tetragonal La3ZnIn2(110) (P4/mmm), 10.6 Å thick by HSE06 hybrid DFT -> DOS near EF (about ±0.2 eV) 0.609 states/eV per atom
monoclinic Ag2Al(010) (Cm), 4.4 Å thick by DFT (PBEsol) -> DOS near EF (about ±0.2 eV) 0.455 states/eV per atom
hcp elemental silver(10-11) (P63/mmc), 6.6 Å thick by SCC-DFTB (tight binding) -> DOS near EF (about ±0.2 eV) 0.394 states/eV per atom
monoclinic PtTa2Se6 (C2/m) by r2SCAN+D3(BJ) -> DOS near EF (about ±0.2 eV) 0.153 states/eV per atom
monoclinic TaSn3S6Se2 (Pm), 2D slab, 1 ML by r2SCAN+D3(BJ) -> DOS near EF (about ±0.2 eV) 0.144 states/eV per atom
tetragonal TaNi(001) (P4/nmm), 5.8 Å thick by DFT (PBEsol) -> DOS near EF (about ±0.2 eV) 1.643 states/eV per atom
CaZnIn4, (110) surface slab, slab thickness of about 13 Å, indexed in the ordered cell, Ca atoms nearest the surface replaced with Li by GAM -> DOS near EF (about ±0.2 eV) 0.417 states/eV per atom
rhombohedral Co3Zn(10-10) (R-3m), 4.3 Å thick by HSEsol -> DOS near EF (about ±0.2 eV) 0.227 states/eV per atom, degree of spin polarisation around EF 0.44 %, highest spin magnetic moment among all atomic sites 2.114 μ_B
rhombohedral MnIr2Al4(0001) (R-3m), 13.4 Å thick by HSE06 hybrid DFT -> DOS near EF (about ±0.2 eV) 0.307 states/eV per atom, degree of spin polarisation around EF -44.95 %, highest spin magnetic moment among all atomic sites 3.930 μ_B
AuCuSnBi (P3m1), (11-20) surface, 4.4 Å film by DFT-LDA -> DOS near EF (about ±0.2 eV) 0.493 states/eV per atom
orthorhombic Nb3MoRu(110) (Cmcm), 8.7 Å thick by HSE06 hybrid DFT -> DOS near EF (about ±0.2 eV) 0.492 states/eV per atom
tetragonal Co2NiCu2(110) (I4mm), 3.5 Å thick by r2SCAN meta-GGA -> DOS near EF (about ±0.2 eV) 0.701 states/eV per atom, degree of spin polarisation around EF -54.31 %, highest spin magnetic moment among all atomic sites 1.998 μ_B
monoclinic Zr3Nb2N5(100) (C2/m), 13.8 Å thick by DFT (PBEsol) -> DOS near EF (about ±0.2 eV) 0.457 states/eV per atom
monoclinic Pt3Sn4(001) (C2/m), 16.2 Å thick by HSE06 hybrid DFT -> DOS near EF (about ±0.2 eV) 0.351 states/eV per atom
rhombohedral Sc3CF3 (R-3), 2D slab, 2L by optB88-vdW -> DOS near EF (about ±0.2 eV) 0.448 states/eV per atom
orthorhombic TiMoAl2(100) (Imm2), 12.2 Å thick by HSE06 hybrid DFT -> DOS near EF (about ±0.2 eV) 0.442 states/eV per atom
monoclinic RuRh2Pt6(100) (C2/m), 8.2 Å thick by r2SCAN+SOC -> DOS near EF (about ±0.2 eV) 1.615 states/eV per atom
ZrIr (Cmcm), (001) surface, 4.3 Å film by DFT-LDA -> DOS near EF (about ±0.2 eV) 0.635 states/eV per atom
ScHfRhZn (P4mm), (110) surface, 6.9 Å film by HSE06 hybrid DFT -> DOS near EF (about ±0.2 eV) 0.666 states/eV per atom
tetragonal Hf2CuIn(100) (I4/mmm), 11.0 Å thick by DFT (PBEsol) -> DOS near EF (about ±0.2 eV) 0.941 states/eV per atom
tetragonal MgIrGe(100) (P4/nmm), 12.2 Å thick by TM -> DOS near EF (about ±0.2 eV) 0.499 states/eV per atom
rhombohedral Y4PtZn2Al(11-20) (R-3m), 7.5 Å thick by HSE06 hybrid DFT -> DOS near EF (about ±0.2 eV) 0.566 states/eV per atom
tetragonal HfTiMoCu(110) (P4mm), 9.1 Å thick by r2SCAN+SOC -> DOS near EF (about ±0.2 eV) 0.885 states/eV per atom
monoclinic La3In2Ga2(010) (C2/m), 8.3 Å thick by optB88-vdW -> DOS near EF (about ±0.2 eV) 0.994 states/eV per atom